Simulation summary

| Compound | Symmetry | Method | Result |
|---|---|---|---|
| potassium lutetium sulfide KLuS$_{2}$ | P6$_{3}$/mmc, no. 194 | r2SCAN+rVV10 | m*$_{DOS}$ (electrons) 1.3 m₀; effective conduction band density of states (300 K) 3.8e+19 cm⁻³; energy difference between the first and second conduction bands 0.30 eV; hole mass 0.91 m₀; m*$_{DOS}$,h 2.7 m₀; effective valence band density of states (300 K) 1.1e+20 cm⁻³ |
| lithium manganese iron oxide Li$_{4}$MnFeO$_{6}$ | C2, no. 5 | r2SCAN+U | m*$_{DOS}$ (electrons) 5.5 m₀; effective conduction band density of states (300 K) 3.2e+20 cm⁻³; energy distance to the next-lowest conduction band with the same spin orientation 1.19 eV; hole mass 3.1 m₀; m*$_{DOS}$,h 5.6 m₀; effective valence band density of states (300 K) 3.3e+20 cm⁻³ |
| radium cobalt niobium oxide Ra$_{3}$CoNb$_{2}$O$_{9}$ | P-3m1, no. 164 | r2SCAN+U | m*$_{DOS}$ (electrons) 1.1 m₀; effective conduction band density of states (300 K) 3.1e+19 cm⁻³; energy distance to the next-lowest conduction band with the same spin orientation 0.31 eV; hole mass 11 m₀; m*$_{DOS}$,h 8.3 m₀; effective valence band density of states (300 K) 6e+20 cm⁻³ |
| RbLaW2O8 | C2/m | r2SCAN | m*$_{DOS}$ (electrons) 8.8 m₀; effective conduction band density of states (300 K) 6.5e+20 cm⁻³; energy difference between the first and second conduction bands 0.00 eV; hole mass 5.6 m₀; m*$_{DOS}$,h 7.5 m₀; effective valence band density of states (300 K) 5.1e+20 cm⁻³ |